Q: What does PET-OMAD-S+D3(BJ) (machine-learned potential) give for CdHg2SeTe2 [P3m1]?
A: The second-order elastic constant C44 is 9.33 GPa, the Poisson's ratio ν_H in the Hill approximation is 0.394, the longitudinal wave velocity of the polycrystalline aggregate is 2.926 km s⁻¹, the isotropic aggregate V_S is 1.222 km s⁻¹ and the Θ_D (elastic) is 130.6 K.

Q: What does EAM (force field) give for MgPd6Au [P4/mmm]?
A: The second-order elastic constant C44 is 52.79 GPa.

Q: What does PBE give for BaCd2Sb2 [P-3m1]?
A: The second-order elastic constant C44 is 7.40 GPa, the Poisson's ratio ν_H in the Hill approximation is 0.342, the longitudinal wave velocity of the polycrystalline aggregate is 3.152 km s⁻¹, the isotropic aggregate V_S is 1.545 km s⁻¹ and the Θ_D (elastic) is 161.5 K.

Task: estimate the SevenNet-0 (machine-learned potential) result for La2PtPdBi2 [R3m].
Answer: second-order elastic constant C44 26.88 GPa, Poisson's ratio ν_H in the Hill approximation 0.349, longitudinal wave velocity of the polycrystalline aggregate 3.216 km s⁻¹, isotropic aggregate V_S 1.550 km s⁻¹ and Θ_D (elastic) 170.2 K

Q: What does MACE-MPA-0 (machine-learned potential) give for ZnIn2SiO6 [P-6m2]?
A: The second-order elastic constant C44 is 46.15 GPa, the Poisson's ratio ν_H in the Hill approximation is 0.337, the longitudinal wave velocity of the polycrystalline aggregate is 4.721 km s⁻¹, the isotropic aggregate V_S is 2.340 km s⁻¹ and the Θ_D (elastic) is 339.5 K.

Q: What does GFN1-xTB (tight binding) give for SnSi5 [P3m1] (lattice parameters set to GeSi5 values)?
A: The second-order elastic constant C44 is 25.68 GPa.

Task: estimate the PET-OMat-S (machine-learned potential) result for Fe3Co2Pt [P4/mmm].
Answer: second-order elastic constant C44 106.2 GPa, Poisson's ratio ν_H in the Hill approximation 0.325, longitudinal wave velocity of the polycrystalline aggregate 5.170 km s⁻¹, isotropic aggregate V_S 2.634 km s⁻¹ and Θ_D (elastic) 380.6 K

Task: estimate the SevenNet-l3i5 (machine-learned potential) result for NbSiC2 [P6_3mc].
Answer: second-order elastic constant C44 33.46 GPa, Poisson's ratio ν_H in the Hill approximation 0.350, longitudinal wave velocity of the polycrystalline aggregate 7.295 km s⁻¹, isotropic aggregate V_S 3.501 km s⁻¹ and Θ_D (elastic) 506.1 K

Task: estimate the r2SCAN result for TiRu [Pm-3m] (lattice parameters set to HfRu values).
Answer: second-order elastic constant C44 55.88 GPa, Poisson's ratio ν_H in the Hill approximation 0.224, longitudinal wave velocity of the polycrystalline aggregate 5.412 km s⁻¹, isotropic aggregate V_S 3.228 km s⁻¹ and Θ_D (elastic) 415.6 K

Task: estimate the PBEsol result for TlGaAs2 [P4/mmm].
Answer: second-order elastic constant C44 17.85 GPa

Task: estimate the r2SCAN result for Hg6SSe5 [R3] (lattice parameters set to Cd6SSe5 values).
Answer: second-order elastic constant C44 10.26 GPa, Poisson's ratio ν_H in the Hill approximation 0.396, longitudinal wave velocity of the polycrystalline aggregate 2.972 km s⁻¹, isotropic aggregate V_S 1.235 km s⁻¹ and Θ_D (elastic) 136.6 K

Q: What does MACE-MPA-0 (machine-learned potential) give for ScIn2GaO6 [P-6m2]?
A: The second-order elastic constant C44 is 73.93 GPa, the Poisson's ratio ν_H in the Hill approximation is 0.317, the longitudinal wave velocity of the polycrystalline aggregate is 6.388 km s⁻¹, the isotropic aggregate V_S is 3.309 km s⁻¹ and the Θ_D (elastic) is 473.5 K.

Q: What does SevenNet-0 (machine-learned potential) give for Li16Sb2N8O [R-3]?
A: The second-order elastic constant C44 is 66.11 GPa, the Poisson's ratio ν_H in the Hill approximation is 0.208, the longitudinal wave velocity of the polycrystalline aggregate is 6.968 km s⁻¹, the isotropic aggregate V_S is 4.231 km s⁻¹ and the Θ_D (elastic) is 646.1 K.

Task: estimate the PBEsol result for Ca3PF3 [Pm-3m].
Answer: second-order elastic constant C44 28.29 GPa, Poisson's ratio ν_H in the Hill approximation 0.216, longitudinal wave velocity of the polycrystalline aggregate 6.367 km s⁻¹, isotropic aggregate V_S 3.833 km s⁻¹ and Θ_D (elastic) 461.7 K

Task: estimate the MACE-MPA-0 (machine-learned potential) result for GaAlO3 [R32].
Answer: second-order elastic constant C44 105.0 GPa, Poisson's ratio ν_H in the Hill approximation 0.277, longitudinal wave velocity of the polycrystalline aggregate 8.581 km s⁻¹, isotropic aggregate V_S 4.763 km s⁻¹ and Θ_D (elastic) 750.1 K

Task: estimate the PET-MAD-S 1.6 (machine-learned potential) result for In6N2As3Sb [P3m1].
Answer: second-order elastic constant C44 22.95 GPa, Poisson's ratio ν_H in the Hill approximation 0.330, estimated Vickers hardness (empirical correlation) 3.746 GPa, longitudinal wave velocity of the polycrystalline aggregate 4.047 km s⁻¹, isotropic aggregate V_S 2.037 km s⁻¹ and Θ_D (elastic) 233.8 K